Simulation summary

crystal	case	method	remark	result
a-InGaZnO (In:Ga:Zn = 4:1:1)	In atom (bonded to 6 O; to 5 O without the defect; 3.92 Å from the defect) at an O vacancy holding one H (charge -1; as H on metal; the missing O was bonded to 4 In; nearest metals In at 1.6 Å, In at 2.0 Å, In at 2.3 Å, In at 2.7 Å and In at 3.8 Å)	LAK on r2SCAN geometries	such values missed their lab check, which had only other elements; a learned potential made the glass; it may ionize in a larger cell; metals trap two of the electrons, and in HSE06 such forms are almost never as stable as charge +1	quadrupole coupling C_Q of ¹¹⁵In -226 MHz
amorphous In-Zn mixed oxide with a molar In-to-Zn ratio of 5:1	In atom (with a share of the trapped electrons; neighbours O at 2.13, 2.18, 2.29 and 2.38 Å; nearest metal In at 2.83 Å; 3.25 Å from the defect) at interstitial H (charge -1; as a hydroxyl; nearest metals In at 2.4 Å, Zn at 2.5 Å, In at 2.7 Å, In at 2.9 Å and In at 2.9 Å)	r²SCAN	such values missed their lab check, which had only other elements; a learned potential made the glass; it may ionize in a larger cell; metals trap two of the electrons, and in HSE06 such forms are almost never as stable as charge +1	quadrupole coupling C_Q of ¹¹⁵In -299 MHz; field-gradient asymmetry η 0.86